Simulation summary

Formula & Theory & Largest spin moment on one atom [μB] \\
\hline
barium monoferrite (BaFe2S4) & LDA+U & 3.691 \\